WSi₂C₃, slab model of the (010) surface, thickness: approx. 14 Å, indexing: ordered cell, substitution: Ge for outermost C by HISS -> computed band gap 0.00 eV
Ti4In2C [I41/amd] by GGA-PBEsol -> computed band gap 0.00 eV
ordered Ga₀.₄Al₀.₆ [R-3m], (10-11)-oriented surface, 7.5 Å thick film by GGA-PBEsol -> computed band gap 0.00 eV
InLaMgSr [P4mm] by GGA-PBEsol -> computed band gap 0.00 eV
Ga3Al2As2Sb3 [I-4m2] by HSE06 hybrid DFT -> computed band gap 0.95 eV
HPN₂ [P2₁2₁2₁], (100)-oriented surface, 9.3 Å thick film by DFT-LDA -> computed band gap 2.33 eV
ordered Ca₃Ga₀.₅Al₀.₅, slab model of the (100) surface, t_film ≈ 13 Å, surface ∥ parent {110}_tet by HISS+SOC -> computed band gap 0.00 eV
Sn₂Ge₂S₃Se₅ [Pm], isolated sheet, layer number N = 1 by HSEsol -> computed band gap 1.09 eV
Bi₂IrZr₆ [P-62m] by SCAN -> computed band gap 0.00 eV
CoAlCl6 [C2], sheet, 1 layer by GW (G0W0 from r²SCAN) -> computed band gap 4.87 eV
AgLiCs₂Br₄ [P4mm] by vdW-DF-cx -> computed band gap 2.16 eV
BiHgRbBr₆ [P312], (11-20)-oriented surface, 11.0 Å thick film by HSEsol -> computed band gap 3.72 eV
In₂AuBaGe [I4mm], (100)-oriented surface, 9.3 Å thick film by GGA-PBEsol -> computed band gap 0.00 eV
VAlO₄ [Cmcm], (110)-oriented surface, 9.1 Å thick film by HSE06 hybrid DFT -> computed band gap 2.88 eV
Ge [P42/mnm], (101) surface, 9.7 Å film, hydrogen-capped by HSE06 hybrid DFT -> computed band gap 2.13 eV
tetragonal double perovskite AuAgCs₂Cl₆ by HSE06 hybrid DFT (remark: doubtful: two programs disagree under PBEsol) -> computed band gap 1.81 eV
Ga₄AgIn₃S₈ [P4/m] by r2SCAN meta-GGA (remark: doubtful: the gap is so narrow that the bands may be crossed or inverted) -> computed band gap 0.04 eV
BiAgSr [F-43m], (110)-oriented surface, 12.5 Å thick film by HISS+SOC -> computed band gap 0.49 eV
Mg4Pt2Ag [R-3m] by DFT-LDA -> computed band gap 0.00 eV
MoW₂Ta₂ [R-3m] by HSE06 hybrid DFT -> computed band gap 0.00 eV
La₅As₄Bi [R-3m] by HSE06 hybrid DFT -> computed band gap 0.00 eV
La2PdAgGe2 [P-6m2], (11-20) surface, 11.0 Å film by HISS -> computed band gap 0.00 eV
Ni₃PtSi₄ [P2₁/m], (010)-oriented surface, 8.5 Å thick film by MVS -> computed band gap 0.00 eV
SnFr₂I₄ [I4/mmm], (100)-oriented surface, 15.3 Å thick film by HISS -> computed band gap 1.92 eV